In3GaTeS3 [Pm, monoclinic], neutral indium monovacancy (next to 1 Ga, 1 S and 4 Te), 32-atom cell by r2SCAN meta-GGA => mean outward shift of the defect site's first shell of neighbours 0.084 Å, largest shift of a host atom 0.804 Å
In3As2Sb [P-3m1, trigonal], neutral antisite arsenic on the indium sublattice (next to 6 As), 24-atom cell by DFT (PBEsol) => mean outward shift of the defect site's first shell of neighbours -0.103 Å, largest shift of a host atom 0.105 Å
Mg3La4 [P2/m], neutral La-on-Mg antisite, 28-atom cell by DFT (PBEsol) => mean outward shift of the defect site's first shell of neighbours 0.117 Å, largest shift of a host atom 0.121 Å
Ag2SbBS4 [Pmn2_1, orthorhombic], neutral antimony monovacancy, 32-atom cell by r2SCAN meta-GGA => mean outward shift of the defect site's first shell of neighbours -0.007 Å, largest shift of a host atom 0.749 Å
Ga5P2AsSb2 [C2, monoclinic], neutral gallium monovacancy (site 3 of 5), 30-atom cell by r2SCAN meta-GGA => mean outward shift of the defect site's first shell of neighbours -0.316 Å, largest shift of a host atom 0.480 Å
HfNbN2 [Pbcm, orthorhombic], neutral nitrogen monovacancy (next to 4 Hf and 2 Nb), 32-atom cell by r2SCAN meta-GGA => mean outward shift of the defect site's first shell of neighbours 0.015 Å, largest shift of a host atom 0.051 Å
V7Ge [I4/mmm], neutral Ge vacancy, 32-atom cell by r2SCAN meta-GGA => mean outward shift of the defect site's first shell of neighbours -0.143 Å, largest shift of a host atom 0.143 Å
Se2S [P1, triclinic], neutral selenium monovacancy (site 2 of 4), 36-atom cell by r2SCAN+D3(BJ) => mean outward shift of the defect site's first shell of neighbours -0.469 Å, largest shift of a host atom 0.969 Å
SiC [Amm2, orthorhombic], neutral carbon monovacancy (next to 4 Si), 48-atom cell by HSE06 hybrid DFT => mean outward shift of the defect site's first shell of neighbours -0.070 Å, largest shift of a host atom 0.256 Å
Cs2PtP2 [Cmcm, orthorhombic], neutral phosphorus monovacancy, 30-atom cell by r2SCAN meta-GGA => mean outward shift of the defect site's first shell of neighbours -0.347 Å, largest shift of a host atom 1.073 Å
PtPd9Zn2 [P4/mmm], neutral Pt-on-Zn antisite, 48-atom cell by r2SCAN meta-GGA => mean outward shift of the defect site's first shell of neighbours 0.022 Å, largest shift of a host atom 0.039 Å
Sc3NiCu2 [Cmmm, orthorhombic], neutral antisite scandium on the copper sublattice, 24-atom cell by r2SCAN meta-GGA => mean outward shift of the defect site's first shell of neighbours 0.149 Å, largest shift of a host atom 0.232 Å
SnGe7Se3Te5 [Pm], neutral Ge-on-Se antisite (site 1 of 3), 32-atom cell by r2SCAN meta-GGA => mean outward shift of the defect site's first shell of neighbours -0.160 Å, largest shift of a host atom 0.604 Å
SrLaRh2N2 [P-4m2], neutral Sr vacancy, 24-atom cell by r2SCAN meta-GGA => mean outward shift of the defect site's first shell of neighbours 0.036 Å, largest shift of a host atom 0.141 Å
InCu3Ga4O8 [Pmm2, orthorhombic], neutral gallium monovacancy (site 1 of 2), 32-atom cell by r2SCAN meta-GGA => mean outward shift of the defect site's first shell of neighbours 0.138 Å, largest shift of a host atom 3.255 Å
MgZr3Pd12 [P4/mmm], neutral Pd vacancy (site 1 of 5), 32-atom cell by r2SCAN meta-GGA => mean outward shift of the defect site's first shell of neighbours -0.017 Å, largest shift of a host atom 0.031 Å
ZrRhAs [F-43m, cubic], neutral arsenic monovacancy, 24-atom cell by r2SCAN meta-GGA => mean outward shift of the defect site's first shell of neighbours 0.067 Å, largest shift of a host atom 0.067 Å
MgIr2 [P63/mmc], neutral Mg-on-Ir antisite (6-fold site), 36-atom cell by r2SCAN meta-GGA => mean outward shift of the defect site's first shell of neighbours 0.034 Å, largest shift of a host atom 0.060 Å
RuIn2 [P4/mmm, tetragonal], neutral antisite ruthenium on the indium sublattice, 24-atom cell by r2SCAN meta-GGA => mean outward shift of the defect site's first shell of neighbours -0.121 Å, largest shift of a host atom 0.279 Å
La3Pd4 [P2_1/m, monoclinic], neutral lanthanum monovacancy (7-fold site), 28-atom cell by r2SCAN meta-GGA => mean outward shift of the defect site's first shell of neighbours -0.218 Å, largest shift of a host atom 0.706 Å
W2Mo3AlN6 [P3m1, trigonal], neutral antisite tungsten on the aluminum sublattice, 48-atom cell by r2SCAN meta-GGA => mean outward shift of the defect site's first shell of neighbours 0.063 Å, largest shift of a host atom 0.198 Å
Ba7Ca [Fm-3m, cubic], neutral barium monovacancy (next to 10 Ba and 2 Ca), 32-atom cell by r2SCAN meta-GGA => mean outward shift of the defect site's first shell of neighbours -0.068 Å, largest shift of a host atom 0.145 Å
Mo5RuIrAl [Pmm2, orthorhombic], neutral antisite molybdenum on the ruthenium sublattice, 32-atom cell by r2SCAN meta-GGA => mean outward shift of the defect site's first shell of neighbours 0.008 Å, largest shift of a host atom 0.033 Å
In3GaAl3P7 [Imm2, orthorhombic], neutral indium monovacancy (site 3 of 3), 28-atom cell by r2SCAN meta-GGA => mean outward shift of the defect site's first shell of neighbours -0.096 Å, largest shift of a host atom 0.105 Å
Ti2GeN [R-3m, rhombohedral], neutral germanium monovacancy, 28-atom cell by r2SCAN meta-GGA => mean outward shift of the defect site's first shell of neighbours -0.057 Å, largest shift of a host atom 0.111 Å
ZrPtSe2Te2 [P3m1, trigonal], neutral selenium monovacancy (site 3 of 4), 36-atom cell by r2SCAN+rVV10 => mean outward shift of the defect site's first shell of neighbours 0.371 Å, largest shift of a host atom 0.399 Å
Ti6Ga2C [P-62m, hexagonal], neutral antisite carbon on the gallium sublattice, 27-atom cell by r2SCAN meta-GGA => mean outward shift of the defect site's first shell of neighbours -0.177 Å, largest shift of a host atom 0.260 Å
Mg2RhAu [P4/mmm, tetragonal], neutral rhodium monovacancy, 32-atom cell by r2SCAN meta-GGA => mean outward shift of the defect site's first shell of neighbours -0.005 Å, largest shift of a host atom 0.061 Å
NbV5Mo2 [I4/mmm, tetragonal], neutral vanadium monovacancy (next to 8 V), 32-atom cell by r2SCAN meta-GGA => mean outward shift of the defect site's first shell of neighbours -0.001 Å, largest shift of a host atom 0.044 Å
ZrCu7Al5 [Cm], neutral Zr-on-Al antisite (next to 5 Al, 8 Cu and 1 Zr), 26-atom cell by r2SCAN meta-GGA => mean outward shift of the defect site's first shell of neighbours 0.049 Å, largest shift of a host atom 0.137 Å
Zr3WN6 [Cmc21], neutral Zr vacancy (site 1 of 2), 40-atom cell by DFT (PBEsol) => mean outward shift of the defect site's first shell of neighbours 0.114 Å, largest shift of a host atom 0.191 Å
YAsTe [P4/nmm, tetragonal], neutral arsenic monovacancy, 48-atom cell by r2SCAN meta-GGA => mean outward shift of the defect site's first shell of neighbours 0.033 Å, largest shift of a host atom 0.102 Å